DFT results

Q: What does an independent-particle absorption spectrum (r2SCAN, shifted to HSE06's gap) give for Ca3In2O6 in No. 55?
A: The theoretical maximum solar cell efficiency for a film 50 nm thick is 0.181 % and the calculated optical absorption edge minus bandgap is 0.27 eV.

Task: estimate the an independent-particle absorption spectrum (r2SCAN, shifted to HSE06's gap) result for NaLiTe in No. 62.
Answer: theoretical maximum solar cell efficiency for a film 50 nm thick 0.8 % and calculated optical absorption edge minus bandgap 0.11 eV